First-principles data

1. BaFeO2F in Imma: r²SCAN theoretical density 6.06 g cm⁻³, energy relative to competing phases 44 meV atom⁻¹, energy of cohesion 5.37 eV atom⁻¹
2. RbBeP in P63/mmc: r2SCAN+rVV10 theoretical density 3.13 g cm⁻³, energy of cohesion 3.27 eV atom⁻¹
3. Tl2Cu3Pd2PtO8 in Pmm2: r2SCAN+rVV10 theoretical density 9.99 g cm⁻³, energy relative to competing phases 142 meV atom⁻¹, energy of cohesion 4.07 eV atom⁻¹, electronic density of states at the Fermi level N(EF) 0.32 per eV per atom
4. V3OS in Cmcm: PBE theoretical density 5.98 g cm⁻³, energy relative to competing phases 223 meV atom⁻¹, energy of cohesion 5.47 eV atom⁻¹, electronic density of states at the Fermi level N(EF) 0.86 per eV per atom
5. AgCuF6 in R-3: r²SCAN theoretical density 4.75 g cm⁻³, energy relative to competing phases 1 meV atom⁻¹, energy of cohesion 2.92 eV atom⁻¹
6. Cs4Cr6S7 in Amm2: r2SCAN+rVV10 theoretical density 3.94 g cm⁻³, energy relative to competing phases 32 meV atom⁻¹, energy of cohesion 3.80 eV atom⁻¹
7. La2Ni3Si5 in Ibam: r²SCAN theoretical density 6.06 g cm⁻³, energy relative to competing phases -5 meV atom⁻¹, energy of cohesion 5.28 eV atom⁻¹, electronic density of states at the Fermi level N(EF) 0.30 per eV per atom
8. NaBrF2 in C2/m: r²SCAN theoretical density 3.40 g cm⁻³, energy relative to competing phases 27 meV atom⁻¹, energy of cohesion 2.84 eV atom⁻¹
9. Bi(HSeO3)(SeO3) in Cmc21: r2SCAN+D4 theoretical density 4.61 g cm⁻³, energy relative to competing phases 46 meV atom⁻¹
10. LiBe2(BO3)F2 in Cc: r²SCAN theoretical density 2.43 g cm⁻³, energy of cohesion 5.84 eV atom⁻¹
11. Li3SnBi2 in I41/amd: r²SCAN theoretical density 6.52 g cm⁻³, energy relative to competing phases 69 meV atom⁻¹, energy of cohesion 2.45 eV atom⁻¹, electronic density of states at the Fermi level N(EF) 0.37 per eV per atom
12. BiBr3 in P21/c: r2SCAN+D4 theoretical density 5.70 g cm⁻³, energy relative to competing phases 25 meV atom⁻¹; vs measured: density 5720 kg/m³, or 5.72 g/cm³ (298 K)